DFT results

At the r2SCAN+rVV10 level, K2SmP2S7 (C2) (remark: 4f levels left out) shows a first-order pressure coefficient of the electronic gap of 5.4 meV/GPa, a calculated derivative of the band gap with respect to ln V of -0.08 eV, a calculated logarithmic volume derivative of the minimum direct bandgap of -0.20 eV and a modulus of hydrostatic compression of 15.1 GPa.
At the r2SCAN+rVV10 level, C9H6CoN6O2 (C2/m, no. 12) shows a first-order pressure coefficient of the electronic gap of -3.3 meV/GPa, a calculated derivative of the band gap with respect to ln V of 0.05 eV, a calculated logarithmic volume derivative of the minimum direct bandgap of 0.19 eV, a logarithmic derivative of the magnetic moment with respect to volume of 0.05 and a modulus of hydrostatic compression of 15.1 GPa.
According to r2SCAN+U, Ba2Co2PaO6 (R-3m) has a first-order pressure coefficient of the electronic gap of -0.6 meV/GPa, a calculated derivative of the band gap with respect to ln V of 0.05 eV, a calculated logarithmic volume derivative of the minimum direct bandgap of 0.34 eV, a logarithmic derivative of the magnetic moment with respect to volume of 0.22 and a modulus of hydrostatic compression of 90.5 GPa.
At the DFT (r2SCAN) level, GaLi3SiO5 (Pna21, no. 33) shows a first-order pressure coefficient of the electronic gap of 45.7 meV/GPa, a calculated derivative of the band gap with respect to ln V of -4.06 eV, a calculated logarithmic volume derivative of the minimum direct bandgap of -4.19 eV and a modulus of hydrostatic compression of 88.9 GPa.
According to r2SCAN+rVV10, C2H6BiN9OS (P-1, no. 2) has a first-order pressure coefficient of the electronic gap of -16.9 meV/GPa, a calculated derivative of the band gap with respect to ln V of 0.40 eV, a calculated logarithmic volume derivative of the minimum direct bandgap of -0.36 eV and a modulus of hydrostatic compression of 23.6 GPa.
According to r2SCAN+rVV10, ZnHg3S4 (P-43m, no. 215) has a first-order pressure coefficient of the electronic gap of 30.9 meV/GPa, a calculated derivative of the band gap with respect to ln V of -2.06 eV, a calculated logarithmic volume derivative of the minimum direct bandgap of -2.06 eV and a modulus of hydrostatic compression of 66.5 GPa.
According to DFT (r2SCAN), ZnNaHP2O7 (P-1, no. 2) has a first-order pressure coefficient of the electronic gap of 66.6 meV/GPa, a calculated derivative of the band gap with respect to ln V of -4.27 eV, a calculated logarithmic volume derivative of the minimum direct bandgap of -4.57 eV and a modulus of hydrostatic compression of 64.1 GPa.
According to DFT (r2SCAN), K4RuN6O12 (R-3, no. 148) has a first-order pressure coefficient of the electronic gap of -10.9 meV/GPa, a calculated derivative of the band gap with respect to ln V of 0.22 eV, a calculated logarithmic volume derivative of the minimum direct bandgap of 0.22 eV and a modulus of hydrostatic compression of 19.9 GPa.
According to r2SCAN+rVV10, Ti2PS10 (P21212, no. 18) has a first-order pressure coefficient of the electronic gap of -3.3 meV/GPa, a calculated derivative of the band gap with respect to ln V of 0.04 eV, a calculated logarithmic volume derivative of the minimum direct bandgap of 0.26 eV and a modulus of hydrostatic compression of 13.4 GPa.
According to r2SCAN+rVV10, BiAl2P (I-42d, no. 122) has a first-order pressure coefficient of the electronic gap of -18.5 meV/GPa, a calculated derivative of the band gap with respect to ln V of 1.23 eV, a calculated logarithmic volume derivative of the minimum direct bandgap of 1.23 eV and a modulus of hydrostatic compression of 66.3 GPa.
At the r2SCAN+rVV10 level, C14H16N2O6Zn (P-1, no. 2) shows a first-order pressure coefficient of the electronic gap of -25.3 meV/GPa, a calculated derivative of the band gap with respect to ln V of 0.32 eV, a calculated logarithmic volume derivative of the minimum direct bandgap of 0.12 eV and a modulus of hydrostatic compression of 12.6 GPa.
According to DFT (r2SCAN), CrSn3P6O24 (R3, no. 146) has a first-order pressure coefficient of the electronic gap of 17.2 meV/GPa, a calculated derivative of the band gap with respect to ln V of -1.05 eV, a calculated logarithmic volume derivative of the minimum direct bandgap of -0.92 eV and a modulus of hydrostatic compression of 60.7 GPa.
At the DFT (r2SCAN) level, CaGe2F6 (C2/c, no. 15) shows a first-order pressure coefficient of the electronic gap of -238 meV/GPa, a calculated derivative of the band gap with respect to ln V of 0.88 eV and a modulus of hydrostatic compression of 3.7 GPa.
At the r2SCAN+U+rVV10 level, FeCo9O20 (P-1, no. 2) shows a first-order pressure coefficient of the electronic gap of 3.5 meV/GPa, a calculated derivative of the band gap with respect to ln V of -0.17 eV, a logarithmic derivative of the magnetic moment with respect to volume of 0.30 and a modulus of hydrostatic compression of 47.3 GPa.
At the DFT (r2SCAN) level, argyrodite Ag7PSe6 shows a first-order pressure coefficient of the electronic gap of -8.5 meV/GPa, a calculated derivative of the band gap with respect to ln V of 0.36 eV, a calculated logarithmic volume derivative of the minimum direct bandgap of 0.36 eV and a modulus of hydrostatic compression of 42.4 GPa.
According to r2SCAN+rVV10, MgH6S4O16 (P21/c, no. 14) has a first-order pressure coefficient of the electronic gap of 108 meV/GPa, a calculated derivative of the band gap with respect to ln V of -2.19 eV, a calculated logarithmic volume derivative of the minimum direct bandgap of -2.19 eV and a modulus of hydrostatic compression of 20.3 GPa.
According to r2SCAN+U, Ta3Mo(PO4)6 (R3) has a first-order pressure coefficient of the electronic gap of 20.0 meV/GPa, a calculated derivative of the band gap with respect to ln V of -1.25 eV, a calculated logarithmic volume derivative of the minimum direct bandgap of -1.20 eV, a logarithmic derivative of the magnetic moment with respect to volume of -0.02 and a modulus of hydrostatic compression of 62.6 GPa.
According to DFT (r2SCAN), In7GeIrO8 (F-43m) has a first-order pressure coefficient of the electronic gap of 20.3 meV/GPa, a calculated derivative of the band gap with respect to ln V of -2.72 eV, a calculated logarithmic volume derivative of the minimum direct bandgap of -2.60 eV and a modulus of hydrostatic compression of 134 GPa.
At the r2SCAN+rVV10 level, C7H15NaO7Te (P21, no. 4) shows a first-order pressure coefficient of the electronic gap of -118 meV/GPa, a calculated derivative of the band gap with respect to ln V of 2.29 eV, a calculated logarithmic volume derivative of the minimum direct bandgap of 1.63 eV and a modulus of hydrostatic compression of 19.4 GPa.
According to r2SCAN+rVV10, C17H12ClNO (P-1, no. 2) has a first-order pressure coefficient of the electronic gap of -63.6 meV/GPa, a calculated derivative of the band gap with respect to ln V of 0.69 eV, a calculated logarithmic volume derivative of the minimum direct bandgap of 0.54 eV and a modulus of hydrostatic compression of 10.9 GPa.
At the r2SCAN+rVV10 level, HfPbTl2Se4 (C2/c, no. 15) shows a first-order pressure coefficient of the electronic gap of -63.0 meV/GPa, a calculated derivative of the band gap with respect to ln V of 2.76 eV, a calculated logarithmic volume derivative of the minimum direct bandgap of 2.47 eV and a modulus of hydrostatic compression of 43.8 GPa.
According to r2SCAN+U, K2MnC2O6 (R-3m, no. 166) has a first-order pressure coefficient of the electronic gap of -60.8 meV/GPa, a calculated derivative of the band gap with respect to ln V of 3.24 eV, a calculated logarithmic volume derivative of the minimum direct bandgap of 3.25 eV, a logarithmic derivative of the magnetic moment with respect to volume of 0.03 and a modulus of hydrostatic compression of 53.3 GPa.
According to r2SCAN+rVV10, Sr8Sb4OF2 (I4/mmm) has a first-order pressure coefficient of the electronic gap of -34.6 meV/GPa, a calculated derivative of the band gap with respect to ln V of 1.61 eV, a calculated logarithmic volume derivative of the minimum direct bandgap of 1.61 eV and a modulus of hydrostatic compression of 46.6 GPa.
According to r2SCAN+rVV10, AgSrSbTe3 (P21/m, no. 11) has a first-order pressure coefficient of the electronic gap of 56.9 meV/GPa, a calculated derivative of the band gap with respect to ln V of -2.01 eV, a calculated logarithmic volume derivative of the minimum direct bandgap of -2.74 eV and a modulus of hydrostatic compression of 35.4 GPa.